Simulation summary

## CuAlS₂ (R3m, rhombohedral)
DFT (r2SCAN) results
lattice parameter a: 3.765 Å
c-axis lattice parameter: 18.07 Å
volumetric mass density: 3.474 g/cm3
mean distance to the closest neighbouring atom: 2.227 Å
experiment: CuAlS2 (chalcopyrite, I-42d): density = 3.47 g/cm³

## Ta₆CrMo₅ (Immm, orthorhombic), biaxially strained by +3% in the (010) plane
DFT (PBEsol) results
electronic DOS in a window of about ±0.4 eV centered on the Fermi energy: 0.818 states/eV per atom
E_strained − E_unstrained: 36.42 meV atom⁻¹
average in-plane normal stress (+ tensile, − compressive): 11.64 GPa